First-principles data

According to RPBE//rev-vdW-DF2, the reaction CH3I* → CH3* + I* on Si-terminated hexagonal MoSi2(10-11) (remark: not checked against measurements; the surface itself rearranges) has an energy of reaction with all species adsorbed separately of -1.49 eV.
According to rev-vdW-DF2, the reaction Al(hfac)(CH3)2* → Al(hfac)(CH3)* + CH3* on Al-terminated θ-CuAl2(001) (hfac: hexafluoroacetylacetonate) (remark: this method puts whole depositions too far uphill) has an energy of reaction with all species adsorbed separately of -0.25 eV.
At the r2SCAN+rVV10 level, the etch step F2(g) → F (on a further Si and a further Si) + F (on the site's own Si), with the surface's Si-Si and Si-Si parted (the first reaction of F2 near the Si-Si dimer bond of (*O)(*Si)(*SiH)SiH; O inserted in one of its back bonds) on Si(100)-(2×1) passivated with one H per dimer atom (two per dimer) (1.18 nm^2 surface supercell) (remark: not checked against measurements) shows a reaction energy from the separated reactants to the product of -6.19 eV.
At the optB88-vdW//rev-vdW-DF2 level, decomposition of adsorbed CCCH2CH(O)CC to adsorbed CCCH2CHO and adsorbed C2 on the W(110) surface (remark: not checked against measurements) shows an energy of reaction with all species adsorbed separately of -0.25 eV.
At the r2SCAN+rVV10 level, the reaction Ru(EtCp)2 → C14H17Ru* + H* (by C-H scission; Ru(EtCp)2 = bis(ethylcyclopentadienyl)ruthenium) at a full inhibitor layer of 1,3-dimethylimidazol-2-ylidene (bound by IMe → C5H7N2* + ½ H2; 3.4 per nm²), less one molecule per cell, on bare Cu(111) (1.48 nm² cell) (remark: not checked against measurements) shows an energy of the adsorbed products relative to the separated reactants of 0.00 eV.
According to r2SCAN+rVV10//rev-vdW-DF2, decomposition of adsorbed Rh(CH2CHCH2)3 to adsorbed Rh(CH2CHCH2)2 and adsorbed CH2CHCH2 on the Rh(111) surface (remark: this method puts whole depositions too far uphill; the slab's lower magnetic state isn't used) has an energy of reaction with all species adsorbed separately of -2.80 eV.
According to rev-vdW-DF2, the surface reaction Ru(CH3)Cl(CO)3(ads) + H(ads) → RuCl(CO)3(ads) + CH4(ads) on Ru(0001) (remark: this method puts whole depositions too far uphill) has an energy of reaction with all species adsorbed separately of -0.32 eV.
At the RPBE//rev-vdW-DF2 level, CCHCH2CCCHC* dissociation into CHCCCH2CHC* and C* on Ir(111) (remark: not checked against measurements) shows an energy of reaction with all species adsorbed separately of 0.13 eV.
According to r2SCAN on r2SCAN+rVV10 geometries, the reaction Hf-N + HF → Hf-F + H-N of one molecule with one Hf-N bond in amorphous-phase Hf2Si2O5N2 (lowest located in a site search for this bond type) (remark: the same calculation in r2SCAN+rVV10 missed its lab check on reaction energies; a learned potential made the glass; the search is unsure in glasses with a metal; the attacked bond doesn't fully break) has an overall reaction energy from the free gas molecule and guest-free glass to the product (negative if downhill) of -1.98 eV.
At the r2SCAN+rVV10//rev-vdW-DF2 level, the reaction Mo((CH3)3CNH2)N* → MoN* + (CH3)3CNH2* on Mo/N-terminated β-Mo2N(001) (remark: this method puts whole depositions too far uphill) shows an energy of reaction with all species adsorbed separately of 0.34 eV.
At the optB88-vdW//r2SCAN+rVV10 level, the reaction MoCl5 → MoCl4* + Cl* at a full inhibitor layer of bis(dimethylamino)dimethylsilane (bound by SiMe2(NMe2)2 + 2 H* → SiC4H13N* + C2H7N; 2.0 per nm²) on amorphous WO3 slab with a surface OH density of 4.1 per nm², modeling the native oxide on tungsten (simulation cell cross-section 1.46 nm²) (remark: not checked against measurements; a product has no bond to the surface, and might desorb; one patch of a glass that a learned potential made; other bonds change too; the reference layer relaxed to a lower form) shows an energy of the adsorbed products relative to the separated reactants of -1.19 eV.
According to rev-vdW-DF2, the elementary step C2H5* → C2H4* + H* at the Si/Ti-terminated (0001) surface of Ti5Si3 (remark: not checked against measurements; the program warned about an electronic state) has an energy of reaction with all species adsorbed separately of -0.72 eV.